With rev-vdW-DF2, we obtain for an overlayer of PF3 on Al-terminated NiAl(100) (supercell area of 1.0 nm²) a work function Φ at 1.0 nm⁻² of 4.59 eV, a layer-averaged Bader charge of the adsorbates at a surface density of 1.0 nm⁻² of -1.85 e, a work function Φ at 2.0 nm⁻² of 4.87 eV, a layer-averaged Bader charge of the adsorbates at a surface density of 2.0 nm⁻² of -1.83 e, a work function Φ at 3.0 nm⁻² of 5.16 eV and a layer-averaged Bader charge of the adsorbates at a surface density of 3.0 nm⁻² of -1.79 e.
Calculations on atomic C overlayer on the N-Ti co-terminated (100) face of TiN (supercell area of 1.07 nm²) with rev-vdW-DF2 (remark: the surface itself rearranges; at best metastable in rev-vdW-DF2) yield a work function Φ at 7.5 nm⁻² of 5.08 eV and a layer-averaged Bader charge of the adsorbates at a surface density of 7.5 nm⁻² of -0.33 e.
With rev-vdW-DF2, we obtain for layer of N adatoms on the (110) surface of W (supercell area of 1.14 nm²) a work function Φ at 0.9 nm⁻² of 5.08 eV, a layer-averaged Bader charge of the adsorbates at a surface density of 0.9 nm⁻² of -1.29 e, a work function Φ at 5.3 nm⁻² of 5.28 eV, a layer-averaged Bader charge of the adsorbates at a surface density of 5.3 nm⁻² of -1.30 e, a work function Φ at 7.0 nm⁻² of 5.27 eV and a layer-averaged Bader charge of the adsorbates at a surface density of 7.0 nm⁻² of -1.31 e.
With r2SCAN, we obtain for an unsupported (110) film with a thickness of 0.4 nm, made of Rh (Fm-3m) (3-layer slab) (remark: this method missed its lab check on elements' work functions; magnetic here, unlike the bulk, perhaps spuriously) a Φ of 4.29 eV.
With rev-vdW-DF2, we obtain for an atomic O adlayer on Si-terminated TiSi(210) (b < c < a) (supercell area of 0.97 nm²) (remark: the surface itself rearranges; may be far too high, as forms that rebuild the surface were set aside; the thin slab's top layer has slid) a work function Φ at 21.5 nm⁻² of 5.17 eV and a layer-averaged Bader charge of the adsorbates at a surface density of 21.5 nm⁻² of -1.41 e.
Calculations on a free-standing 0.57 nm diameter [100] nanowire of Ag (Fm-3m) (6 atoms per repeat) with PBEsol on rescaled r²SCAN geometries (remark: this method missed its lab check on elements' work functions; may not be converged in k-points) yield a Φ of 4.14 eV.
With r2SCAN, we obtain for a free-standing 1.67 nm thick (001) film of NiSi (Pnma) (24 atomic layers, both faces Si-terminated and cut 0.59 Å above the next Ni layer) (remark: this method missed its lab check on elements' work functions) a Φ of 4.53 eV.
With rev-vdW-DF2, we obtain for C2H5 adsorbed on Al/Ir-terminated IrAl(110) (supercell area of 1.02 nm²) a work function Φ at 1.0 nm⁻² of 4.99 eV, a layer-averaged Bader charge of the adsorbates at a surface density of 1.0 nm⁻² of -0.17 e, a work function Φ at 2.0 nm⁻² of 4.81 eV, a layer-averaged Bader charge of the adsorbates at a surface density of 2.0 nm⁻² of -0.18 e, a work function Φ at 2.9 nm⁻² of 4.66 eV and a layer-averaged Bader charge of the adsorbates at a surface density of 2.9 nm⁻² of -0.19 e.
With PBEsol on rescaled r²SCAN geometries, we obtain for a free-standing wire, 0.94 nm across and running along [111], of Mo (Im-3m) (12 atoms/cell) (remark: this method missed its lab check on elements' work functions) a Φ of 4.30 eV.
Calculations on one Ni atom on free-standing graphene with a divacancy whose 4 rim atoms are replaced by O (where it lands, in a periodic sheet of 70 atoms) with r²SCAN+rVV10 yield a Φ (atom side) of 3.68 eV.
Calculations on pseudomorphic Ru on monolayer h-BN (3 ML) with r²SCAN+rVV10 yield a surface work function of 5.32 eV, a minimum first-layer–substrate N distance of 2.33 angstrom, a mean Bader charge per first-layer atom of 0.05 e, a magnitude of the Hirshfeld spin moment per top-layer atom of 0.00 μB and a top-layer ε_d relative to E_F of -1.88 eV.
With rev-vdW-DF2, we obtain for CHC overlayer on tetragonal MoSi2(112) with Si termination (supercell area of 1.24 nm²) (remark: the surface itself rearranges; at best metastable in rev-vdW-DF2; a forced packing, past saturation; may be far too high, as forms that rebuild the surface were set aside) a work function Φ at 14.5 nm⁻² of 3.35 eV and a layer-averaged Bader charge of the adsorbates at a surface density of 14.5 nm⁻² of -1.41 e.
With RPBE on rescaled r²SCAN geometries, we obtain for an unsupported (100) film with a thickness of 1.1 nm, made of CoSi (P2_13) (thickness 20 atomic layers, each face terminated by Co and Si and cut 0.87 Å above the subsurface Co/Si layer, ordered H adatoms on the top face only, areal density 5.2 nm⁻²) (remark: this method missed its lab check on elements' work functions) a mean work function φ (upper and lower surfaces) of 4.46 eV.
With RPBE on rescaled r²SCAN geometries, we obtain for an unsupported (0001) film with a thickness of 2.99 nm, made of Ru (P6_3/mmc) (14 layers of atoms, upper face decorated with ordered nitrogen adatoms at an areal density of 7.9 nm⁻²) (remark: this method missed its lab check on elements' work functions) a mean work function φ (upper and lower surfaces) of 5.24 eV.
With rev-vdW-DF2, we obtain for an adlayer of TaCp on Al-terminated Al3Ta(110) (supercell area of 1.4 nm²) (remark: a forced packing, past saturation) a work function Φ at 5.0 nm⁻² of 3.26 eV and a layer-averaged Bader charge of the adsorbates at a surface density of 5.0 nm⁻² of -0.32 e.
With r2SCAN, we obtain for a free-standing 1.46 nm diameter [111] nanowire of PtAl (P213) (98 atoms per repeat, as Al49Pt49) (remark: this method missed its lab check on elements' work functions) a Φ of 4.66 eV.
With r²SCAN+rVV10, we obtain for a molybdenum film strained to the in-plane lattice constant of bare MgO(100) (3 ML) a surface work function of 4.20 eV, a minimum first-layer–substrate O distance of 2.26 angstrom, a mean Bader charge per first-layer atom of -0.07 e, a magnitude of the Hirshfeld spin moment per top-layer atom of 0.27 μB and a top-layer ε_d relative to E_F of -0.20 eV.
Calculations on the CH adsorbate layer on the N termination of ε-TaN(10-11) (supercell area of 1.12 nm²) with rev-vdW-DF2 yield a work function Φ at 10.7 nm⁻² of 3.98 eV and a layer-averaged Bader charge of the adsorbates at a surface density of 10.7 nm⁻² of -0.39 e.
With r²SCAN+rVV10, we obtain for a zirconium film strained to the in-plane lattice constant of bare ZrN(100) (1 ML) a surface work function of 3.97 eV, a minimum first-layer–substrate N distance of 2.23 angstrom, a mean Bader charge per first-layer atom of 0.28 e, a magnitude of the Hirshfeld spin moment per top-layer atom of 0.70 μB and a top-layer ε_d relative to E_F of 1.47 eV.
Calculations on an unsupported (100) film with a thickness of 1.21 nm, made of Co (Fm-3m) (7-layer slab) with r²SCAN on rescaled PBEsol geometries (remark: this method missed its lab check on elements' work functions) yield a Φ of 4.34 eV.
Calculations on O/Cu(110) with 5.6 O atoms nm⁻² adsorbed on the originally clean surface (0.72 nm² supercell) with r²SCAN+rVV10 (remark: a rebuilt layer, which a real surface needn't reach; this method missed its lab check on level shifts) yield a surface work function of 4.75 eV and a Φ(modified) − Φ(unmodified) of 0.20 eV.
With RPBE on rescaled r²SCAN geometries, we obtain for an unsupported (110) film with a thickness of 1.13 nm, made of CoSi2 (Fm-3m) (6 layers of atoms, upper face decorated with ordered fluorine adatoms at an areal density of 5 nm⁻²) (remark: this method missed its lab check on elements' work functions) a mean work function φ (upper and lower surfaces) of 5.08 eV.
With rev-vdW-DF2, we obtain for SiH3 adsorbed on Ni-terminated δ-Ni2Si(100) (axes b < a < c) (supercell area of 1.05 nm²) a work function Φ at 7.6 nm⁻² of 5.16 eV and a layer-averaged Bader charge of the adsorbates at a surface density of 7.6 nm⁻² of 0.20 e.
Calculations on pseudomorphic Re on Os(0001) (1 monolayer) with r²SCAN+rVV10 yield a surface work function of 5.34 eV, a minimum first-layer–substrate Os distance of 2.61 angstrom, a mean Bader charge per first-layer atom of 0.09 e, a magnitude of the Hirshfeld spin moment per top-layer atom of 0.00 μB and a top-layer ε_d relative to E_F of -0.84 eV.